Computed values

Task: estimate the PET-MAD-S 1.6+D3(BJ) (machine-learned potential) result for Ta2NbVS10 (space group Pm).
Answer: highest zone-centre vibration of the computed cell 607.5 cm⁻¹ and energy of mixing from Nb3VS10 and Ta3VS10 in the Pm structure 0.389 meV/atom

Q: What does MACE-MPA-0 (machine-learned potential) give for Cs2RbTaS2Se2 (space group Fmm2)?
A: The highest zone-centre vibration of the computed cell is 404.8 cm⁻¹ and the energy of mixing from Rb3TaS2Se2 and Cs3TaS2Se2 in the Fmm2 structure is 6.141 meV/atom.

Q: What does MACE-MPA-0 (machine-learned potential) give for the Cu-Ni-Al compound CuNi3Al6 (space group Amm2)?
A: The highest zone-centre vibration of the computed cell is 376.1 cm⁻¹.

Q: What does MACE-MPA-0 (machine-learned potential) give for In2Ga2Te3S (space group Fmm2)?
A: The highest zone-centre vibration of the computed cell is 308.8 cm⁻¹.